First-principles data

| compound | space group | method | E_form [eV per atom] |
|---|---|---|---|
| Mn₂BeC | R3̄m, no. 166 | r2SCAN | 0.0 |
| Cu5FeSc5CrO13 | P3m1 | r2SCAN+U | -2.5 |